Crystal & Space group & Functional & Formation energy with respect to competing phases [meV per atom] \\
\hline
Mg2 O6 Os1 Tl1 & C2 & HSE06 hybrid DFT & 23 \\
Cr1 O8 V3 & P-1 & r²SCAN+U & 5 \\